DFT results

Q: What does PBE give for ordered CdSe0.6Te0.4 (Imm2)?
A: The lattice constant a is 4.492 Å, the lattice constant b is 22.47 Å, the lattice constant c is 6.329 Å, the density is 5.479 g/cm³, the mean distance to the nearest neighbour is 2.711 Å and the shortest distance between two atoms is 2.674 Å.

Q: What does PBE give for Zn2Mg2SiGeO8 (Imm2)?
A: The formation energy is -2.13 eV/atom.

Q: What does PET-OMat-S+D3(BJ) (machine-learned potential) give for a neutral Ga-on-In antisite defect in Ga3InSe3S (P3m1) (32-atom simulation cell, with respect to the elemental phases)?
A: The formation energy is -0.31 eV.

Q: What does PBE give for TaVC2(10-10) surface (R-3m) (film thickness 3.6 Å)?
A: The density of states within about 0.2 eV of the Fermi level is 0.607 states/eV per atom.

Task: estimate the PBE+D3(BJ) result for lanthanum tritelluride (LaTe3) (Cmcm).
Answer: formation energy -1.10 eV/atom

Task: estimate the r2SCAN result for a Ge atom occupying a Si lattice site (site 1 of 2) in PdPtSi2 (P21/m) ((010) biaxial strain ε∥ = -3% (ordered-cell indexing), 12.5% Ge).
Answer: density of states within about 0.4 eV of the Fermi level 0.220 states/eV per atom

Task: estimate the MACE-MPA-0+D3(BJ) (machine-learned potential) result for an atomically thin sheet of BiSbSeTe2 (P21/m) (1 layer thick).
Answer: cleavage energy 0.43 J/m2

Task: estimate the GLLB-SC result for SnGe3SSe3 (Pm).
Answer: computed widest gap near the Fermi level 1.607 eV and computed gap between filled and empty levels 1.607 eV

Task: estimate the SevenNet-l3i5 (machine-learned potential) result for Ga2InAu2(0001) surface (P63/mmc) (film thickness 19.3 Å).
Answer: surface energy 0.58 J/m2

Q: What does PBEsol give for a neutral Si-site vacancy (site 2 of 3) in Ni6Pt2GeSi3 (Pm) (supercell of 24 atoms) (remark: doubtful: the average over energy may be far from the value at the Fermi level itself, and can even change the other way)?
A: The density of states within about 0.4 eV of the Fermi level is 0.471 states/eV per atom.

Q: What does BLYP give for the (110) surface of CoPt2Ni (Pmmm) (8.6 Å film)?
A: The density of states within about 0.2 eV of the Fermi level is 1.198 states/eV per atom, the spin polarisation near the Fermi level is -59.49 % and the largest spin moment on one atom is 1.920 μB.

Task: estimate the LDA result for SnBeAs2 (R3m).
Answer: formation energy -0.10 eV/atom